First-principles data

Q: What does DFT-PBEsol give for the band of the W-O stretch of O bonded to Mo and W (mixed with the Mo-O stretch of O bonded to Mo and W; one mode per cell) at the reacting site after the step MoO2Cl2 → MoO2Cl* + Cl* on bare W(110) surface (1.1 nm² cell) (remark: such values missed their lab check in r2SCAN+rVV10; the product may have lower forms)?
A: The harmonic wavenumber is 484 cm^-1.

Task: estimate the r2SCAN on r2SCAN+rVV10 geometries result for a surface Hf atom (bonded to 6 O, and to N of the adsorbate; 1.1 Å below the adsorbate-free surface's top heavy atom) beside intact adsorbed aniline on surface-hydroxylated m-HfO2(001) (7.6 OH_br/nm²) (coverage 0.95 per nm²).
Answer: ground-state QTAIM charge of Hf 2.63 e and final-state Bader charge of Hf, including the core-hole charge 2.76 e

Task: estimate the DFT-HSE06 result for Ga on Hf's site next to W on Hf's site in HfZrO4 (space group Pc) (an ordered alloy, in its lowest form at each charge) (remark: the supercell may bias an open shell's anisotropy; it may have changed its form; not checked against measurements).
Answer: change in defect formation energy at +2% biaxial strain in the (001) plane for charge state 0 -63 meV

Q: What does RPBE give for vacancy-mediated Cr diffusion on the Ag sublattice in fcc silver (path: the lowest for long-range travel)?
A: The migration barrier is 0.66 eV.

Task: estimate the DFT-r2SCAN result for diffusion of titanium along the Σ3 (112)[1-10] symmetrical tilt grain boundary in face-centered cubic copper (remark: this method missed its lab check).
Answer: activation energy Q for diffusion parallel to [1-10], incl. any defect formation 1.32 eV, activation energy Q for diffusion parallel to [11-1], incl. any defect formation 1.75 eV, change in diffusion activation energy from bulk to boundary (direction of lowest activation energy) -0.55 eV and ΔQ + E_seg for the direction of lowest activation energy, with ΔQ = Qgb − Q_bulk -0.74 eV

Q: What does DFT-HSE06 give for the C–Nb complex (C_O–Nb_Zr) in baddeleyite (zirconia) (charge -2, spin 1/2, on the O site with 4 Zr at a mean 2.21 Å, about C1 symmetry, nucleus: Zr with 7 O at 2.06 to 2.27 Å, 3.46 Å from the atom with the most spin) (remark: hardly checked against measurements for such a metal; the isotropic part is numerically unsure by about 3 MHz; the isotropic part lacks core polarization)?
A: The ⁹¹Zr isotropic hyperfine coupling constant is -5.62 MHz.

Task: estimate the HSE06 on r2SCAN geometries result for an O atom (bonded to 4 In; 2.79 Å from the defect) at an O vacancy holding two H (charge 0; as two H on metals; the missing O was bonded to 2 In and 2 Zn; nearest metals In at 2.1 Å, Zn at 2.3 Å, In at 2.4 Å, Zn at 2.6 Å and Zn at 3.7 Å) in amorphous multicomponent oxide with In, Ga and Zn cations in a mole ratio of 5:1:3 (remark: such values missed their lab check; a learned potential made the glass; the sign means little, as η is near 1).
Answer: oxygen-17 quadrupolar coupling C_Q -2.71 MHz

Task: estimate the G0W0@ωB97X-D3(BJ)//ωB97X-D3(BJ) result for gaseous MoO2Cl(NH2) (name: amidochlorodioxomolybdenum) (remark: not checked against measurements).
Answer: BE of occupied level 7 (levels counted from the highest, degeneracies grouped) 14.0 eV, BE of occupied level 8 (levels counted from the highest, degeneracies grouped) 14.1 eV, BE of occupied level 9 (levels counted from the highest, degeneracies grouped) 14.6 eV, BE of occupied level 10 (levels counted from the highest, degeneracies grouped) 14.8 eV, BE of occupied level 11 (levels counted from the highest, degeneracies grouped) 15.8 eV and BE of occupied level 12 (levels counted from the highest, degeneracies grouped) 18.1 eV

Task: estimate the vdW-DF2 result for CoCp2 adsorbed on bare Ir(111) (coverage 0.98 per nm², intact) (remark: the same calculation in r2SCAN+rVV10 missed its lab check; partly dissociated, with a bond stretched by over 18%).
Answer: adsorption energy, negative when adsorption is favourable -1.08 eV

Task: estimate the DFT-r2SCAN result for a V_O–F complex near the o-Hf0.5Zr0.5O2(100)/a-Al2O3 interface (0.7 Å into the amorphous Al2O3 from interface 1) (remark: one site in one model; a lower structure may be missing; not checked against measurements).
Answer: passivation ΔE (exothermic negative) for atom exchange with F2 molecules, Fermi level at mid-gap in orthorhombic Hf0.5Zr0.5O2 -4.86 eV and passivation reaction energy (negative if exothermic) from HF, releasing 1/2 H2 (Fermi level at mid-gap of orthorhombic Hf0.5Zr0.5O2) -2.04 eV

Task: estimate the RPBE result for titanium aluminide (TiAl) (space group P4/mmm) (L10 structure, under a constant hydrostatic tension of 2 GPa, in tension along [001], other stresses relaxed, stress and strain counted from the hydrostatic state).
Answer: σ_true at 1% tensile strain 1.12 GPa and σ_true at 2.5% tensile strain 2.80 GPa

Task: estimate the LAK on r2SCAN geometries result for an O atom (bonded to 1 In, 1 Ga and 1 Zn; 2.67 Å from the defect) at interstitial H (charge +1; as a hydroxyl; nearest metals Ga at 2.6 Å, In at 2.7 Å, In at 2.7 Å, Ga at 3.0 Å and Zn at 3.4 Å) in amorphous InGaZnO4 (remark: such values missed their lab check; a learned potential made the glass; includes a lasting rearrangement of the glass).
Answer: oxygen-17 quadrupolar coupling C_Q 4.93 MHz

Q: What does ωB97M-V/SMD//B3LYP-D4 give for Ge-Ge bond breaking by HF in aqueous germanium etching (cluster model Ge(GeH3)(OH)2-GeH3) (6 further explicit waters, etchant at 1 mol/L, associative path) (remark: this method missed its lab check; ωB97M-V's barriers for Ge and SiGe are far above those from measured etch rates)?
A: The electronic part (gas phase) of the Gibbs activation barrier at 25 °C is 60.1 kJ/mol, the continuum solvation component of the Gibbs free energy barrier at 25 °C is -8.0 kJ/mol, the zero-point energy contribution to the Gibbs free energy of activation at 25 °C is 12.2 kJ/mol, the ΔH_therm contribution to ΔG‡(25 °C) is -3.7 kJ/mol and the entropic barrier −TΔS‡ at 25 °C is 64.3 kJ/mol.

Q: What does DFT-r2SCAN give for cleavage on the (210) plane of zirconium carbide (ZrC) (space group Fm-3m) (cut between atomic planes 1.05 Å apart, with Zr and C outermost on both sides)?
A: The number of broken bonds per unit area is 24.2 per nm² and the longitudinal elastic constant normal to the plane is 460 GPa.

Task: estimate the rev-vdW-DF2 result for the band of the C-C stretch of CH3 bonded to C (mixed with the rock of CH3 bonded to C; the lower in wavenumber of 2 such; 3 modes per cell) at the reacting site after the step O-H* + Hf(OEt)4 → O-Hf(OEt)3* + EtOH on Q³ α-cristobalite SiO2(101) surface (4.9 SiOH nm⁻²) (1.6 nm² cell) (remark: not checked against measurements; the product may have lower forms).
Answer: per-cell infrared absorption intensity for light polarized normal to the surface 13 km/mol

Task: estimate the optB86b-vdW on r2SCAN geometries result for interstitial Sn (Sn_i) diffusion in Ta4N3 (space group I4/mmm) (vacancy-ordered rock-salt structure) (remark: not checked against measurements; a lower path may be missing).
Answer: barrier to migration parallel to the (001) plane 3.83 eV, upper bound on the migration barrier for three-dimensional diffusion 5.48 eV and formation energy of the highest transition state for Sn migration, referenced to bulk Sn 12.05 eV